Calculated properties

rev-vdW-DF2 run on the reaction Ru(EtCp)2* → Ru(cyclo[C(CH2CH3)CCHCHCH])(EtCp)* + H* on Ru(10-15) precovered with 1.2 (EtCp) per nm², 1.69 nm² cell (remark: this method missed its lab check on clean surfaces' barriers) finished: transition-state level on the energy profile, with the gas-phase reactant as zero = -2.09 eV, transition-state energy relative to that on the clean surface, both referenced to the gas phase = 0.42 eV
RPBE//rev-vdW-DF2 run on MoF₅* → MoF₄* + F* on Mo(110) precovered with 23.2 B/nm², simulation cell of 1.12 nm² in the surface plane (remark: the saddle has no imaginary mode on a rigid slab) finished: transition-state level on the energy profile, with the gas-phase reactant as zero = -0.91 eV, transition-state energy relative to that on the clean surface, both referenced to the gas phase = 1.58 eV